We ran rSCAN on ordered In0.25Ga0.75As (space group Cm, no. 8) ((100) plane strained biaxially by +1.6%) and found that its V/N is 25 Å³/atom.
When Cu6 Ga1 Sn1 (space group Pmm2, no. 25) ((001) plane strained biaxially by +0.8%) is calculated with PBEsol (remark: doubtful: the k-mesh, or the interpolation on it, may be too coarse), the mean density of states in a window of roughly ±0.2 eV centred on EF is 0.291 states/eV per atom.